First-principles data

[r2SCAN meta-GGA] Ti8C4N3O (R-3m), neutral titanium monovacancy (next to 3 C, 2 N and 1 O), 32-atom cell, from the pure elements: E_form = 5.09 eV
[r2SCAN meta-GGA] A15 Nb3Si, substitutional tantalum impurity at the niobium site, 1 in 24: lattice constant a = 5.098 Å, average bond length at the dopant site (14 nearest neighbors) = 2.957 Å, volumetric strain based on volume per atom = -0.008 %
[DFT-LDA] magnesium silicide (Mg2Si) (Pnma), (0 1 0) slab, 8.3 Å film: average DOS within approximately ±0.2 eV of the Fermi level = 0.109 states/eV per atom
[DFT (PBEsol)] intermetallic Ir2In3 (P-3m1), (0001) slab, 16.5 Å film: vacuum work function = 4.34 eV
[optB88-vdW] ordered CdSn0.5Si0.5O3 (R3), neutral antisite cadmium on the tin sublattice, 40-atom cell, from the pure elements (remark: doubtful: it includes the strain energy of another functional's geometry): E_form = 4.67 eV
[WC] titanium telluride (Ti2Te3) (R-3): average DOS within approximately ±0.4 eV of the Fermi level = 0.810 states/eV per atom
[r2SCAN meta-GGA] intermetallic RuCo3Cu (R3m), (11-20) slab, 3.8 Å film: computed E_gap = 0.00 eV
[HSE06 hybrid DFT] ordered Cs1.5Rb0.5KSb (P3m1): computed minimum direct band gap = 0.978 eV, directionally averaged hole effective mass (harmonic mean) = 1.197 mₑ
[mBEEF] δ′-niobium nitride, substitutional indium impurity at the niobium site, 1 in 18: average DOS within approximately ±0.4 eV of the Fermi level = 0.262 states/eV per atom
[HSE12s] intermetallic Sc5Co4Cu (P4/mmm): average DOS within approximately ±0.2 eV of the Fermi level = 0.247 states/eV per atom
[DD-r2SCANH] SrTeO3 (P21/c), Ga substituting for Te, 1 in 8: computed energy separation between the highest filled and lowest empty states = 3.415 eV, total spin moment per cell = 1 μ_B, maximum local spin moment = 0.242 μ_B
[DFT (PBEsol)] Ba4As2O (I4mm): E_f = -1.57 eV per atom
[HSE06 hybrid DFT] intermetallic SrLaIr2Ga2 (P-3m1), (11-20) slab, 8.6 Å film: vacuum work function = 2.96 eV
[r2SCAN meta-GGA] ZrV2Ga4 (I4/mmm): E_f = -0.47 eV per atom
[DFT-LDA] scandium sulfide (Sc4S3) (Cmmm), substitutional tellurium impurity at the sulfur site (site 1 of 2), 1 in 12: average DOS within approximately ±0.4 eV of the Fermi level = 0.602 states/eV per atom
[HSE06 hybrid DFT] intermetallic La2Pd5Zn2 (P4/mmm), neutral interstitial zinc, 36-atom cell: average DOS within approximately ±0.4 eV of the Fermi level = 0.350 states/eV per atom